With DFT-r2SCAN, we obtain for Fe2Pd5Pt [I4/mmm] a volume of 14.4 Å³ per atom.

With DFT-HSE06, we obtain for NbW6Al [C2/m] a volume of 15.9 Å³ per atom.

Calculations on a manganese-for-cobalt substitution (site 1 of 2) in Co<sub>3</sub>NiSi<sub>8</sub> [#123] (on 1 of 12 sublattice sites) with DFT-r2SCAN yield a density of states within about 0.4 eV of the Fermi level of 0.327 states/eV per atom.

With r2SCAN+SOC, we obtain for PdSi<sub>2</sub>P<sub>3</sub> [#44] a density of states within about 0.4 eV of the Fermi level of 0.137 states/eV per atom.